First-principles data

α-aluminum(III) oxide, calcium–lanthanum defect pair (Ca(Al)–La(Al)), charge -1 | DFT (r2SCAN) (remark: such values missed their lab check) | initial-state O 1s core-level binding-energy shift relative to the perfect crystal (single atom 3.0 Å from the defect center, lower value of the 2 inequivalent sites at that distance) -1.20 eV | initial-state O 1s core-level binding energy shift relative to the pristine crystal for an atom 3.0 Å from the defect center (higher value of 2 inequivalent site types at that distance) -0.87 eV | initial-state O 1s core-level binding-energy shift relative to the perfect crystal (single atom 3.4 Å from the defect center, lower value of the 2 inequivalent sites at that distance) -0.68 eV | initial-state O 1s core-level binding energy shift relative to the pristine crystal for an atom 3.4 Å from the defect center (higher value of 2 inequivalent site types at that distance) -0.01 eV | initial-state O 1s core-level binding-energy shift relative to the perfect crystal (single atom 3.6 Å from the defect center, lower value of the 2 inequivalent sites at that distance) -1.14 eV | initial-state O 1s core-level binding energy shift relative to the pristine crystal for an atom 3.6 Å from the defect center (higher value of 2 inequivalent site types at that distance) -0.76 eV
diamond (carbon), substitutional lanthanum impurity, neutral, 1 unpaired electron | r2SCAN + T-matrix and Boltzmann transport (remark: this method missed its lab check; leaves out scattering by the defect's spin or reorientation; rough, as it's largely extrapolated to long waves; rough, as its electronic state depends on the k-points; the force constants are rough) | phonon heat conductivity for 1 × 10²¹ defects per cubic centimeter at 300 K 80.7 W m-1 K-1
CH₃Cl on Al-terminated NiAl(100) | detailed balance with unit sticking on rev-vdW-DF2 (remark: this method missed its lab check on binding energies) | common logarithm of the desorption rate coefficient k_des in s⁻¹ at 200 °C 10.3 | common logarithm of the desorption rate coefficient k_des in s⁻¹ at 300 °C 11.0 | common logarithm of the desorption rate coefficient k_des in s⁻¹ at 400 °C 11.5
In-Ga-O in the amorphous phase (In:Ga at. ratio 1:5), Ga atom (bonded to 5 O; 2.76 Å from the defect) at an O vacancy (charge 0; the missing O was bonded to 3 Ga; nearest metals Ga at 1.4 Å, Ga at 1.6 Å, Ga at 2.8 Å, Ga at 3.2 Å and Ga at 3.4 Å) | DFT (r2SCAN) (remark: not checked against measurements; a learned potential made the glass; with the core hole its sign may differ) | initial-state Ga 1s core-level binding energy shift relative to the Ga average in the defect-free film -0.09 eV | initial-state Ga 1s core-level binding energy shift relative to the same atom in the defect-free structure 0.19 eV
hydroxylated bixbyite In₂O₃(111) surface with 3.4 bridging OH groups per nm², C atom (in CHO2; bonded to H and 2 O) of the adsorbed product of the step OH* + HCOOH → O2CH* + H2O, coverage 0.56 per nm² | r2SCAN+rVV10 (remark: the product may have lower forms) | d_C-H 1.10 Å | minimum bond distance r_min(C–O) 1.25 Å | longest C–O bond 1.26 Å | vertical distance above the highest heavy atom of the adsorbate-free surface 1.2 Å
YAl3N4 [Cm], interstitial O, an ordered alloy | DFT (r2SCAN) (remark: the spin is unsure; a lower state may be missing) | number of unpaired electrons in the +2 charge state 2 | number of unpaired electrons in the 0 charge state 0.0 | number of unpaired electrons in the -2 charge state 0.0 | O local moment for q = +2 (PAW sphere) 0.01 Bohr magnetons
SiHI2 adsorbed on Si-terminated CoSi2(111) precovered with 2.7 Me-amd per nm², 1.49 nm² cell, Me-amd: N,N'-dimethylacetamidinate | optB88-vdW//rev-vdW-DF2 (remark: the same calculation in rev-vdW-DF2 missed its lab check on clean surfaces; the layer rearranges into a higher form than its reference, and a lower one may exist; an adsorbed state may be short-lived; the layer has a lower arrangement that the search missed; the clean surface's cell may differ in width) | E_ads − E_ads(clean surface), positive if weaker -0.09 eV
gaseous SiCl2(SMe2), name: dichloro(dimethyl sulfide)silicon | binary-encounter-Bethe (BEB) theory on Hartree-Fock orbitals with an ωB97M-V threshold (remark: this method missed its lab check) | maximum total EI cross section 18.7 Å²